Q: What does r²SCAN+rVV10 give for a vertical SnSe/BiTeI heterostructure of monolayers (remark: unreliable, as it has next to no gap)?
A: The interface dipole is -0.012 eV.

Task: estimate the r²SCAN+rVV10 result for monoclinic Cu2GeS3(010) covered by orthorhombic Gd3NbO7(100).
Answer: interface dipole -3.03 eV

Q: What does r²SCAN+rVV10 give for cubic SiC2N4(100) covered by cubic YP(100)?
A: The interface dipole is -0.97 eV.

Q: What does r²SCAN+rVV10 give for cubic Cu3NbS4(110) covered by orthorhombic Ta3S2(010)?
A: The interface dipole is -1.74 eV.

Task: estimate the r²SCAN+rVV10 result for rhombohedral LiNbO3(11-20) covered by fcc Ni(100).
Answer: interface dipole -0.33 eV

Q: What does r²SCAN+rVV10 give for orthorhombic CaZrO3(001) covered by monoclinic BiScO3(010)?
A: The interface dipole is -0.38 eV.

Q: What does r²SCAN+rVV10 give for P-3m1 Ge2Sb2Te5(0001) on Cmcm TlI(001)?
A: The interface dipole is -0.07 eV.

Q: What does r²SCAN+rVV10 give for rhombohedral GeTe(11-20) covered by cuprite Cu2O(110)?
A: The interface dipole is -0.05 eV.

Q: What does r²SCAN+rVV10 give for C2/c Cu6Sn5(110) on I4/m Ga2Te5(101)?
A: The interface dipole is -0.22 eV.

Q: What does r²SCAN+rVV10 give for F-43m SiGe(110) on I-42d ZnSiAs2(110)?
A: The interface dipole is 0.19 eV.

Q: What does r²SCAN+rVV10 give for Fd-3m Ge(100) on P-4m2 Si3Ge(110) [diamond structure (100)], fit 2?
A: The interface dipole is -0.01 eV.

Task: estimate the r²SCAN+rVV10 result for a vertical Bi2Te2Se/HfNBr heterostructure of monolayers.
Answer: interface dipole 0.085 eV